DFT results

When a (11$\bar{2}$0)-oriented Hf$_{7}$N surface [P6$_{3}$/mmc] is calculated with PBEsol, the surface energy σ is 2.12 J/m^2.